Simulation summary

| Formula | System | Method | Y 5s share of the extra electron's orbital in the relaxed anion [%] | Y 4d share of the extra electron's orbital in the relaxed anion [%] | Share of the extra electron's orbital in the relaxed anion that lies outside the free atoms' occupied shells [%] | Root-mean-square radius of the extra electron's orbital in the relaxed anion [Å] |
|---|---|---|---|---|---|---|
| gaseous Y(NCO)3 | name: tris(isocyanato)yttrium | ωB97M-V//ωB97X-D3(BJ) | 46 | 32 | 19 | 2.1 |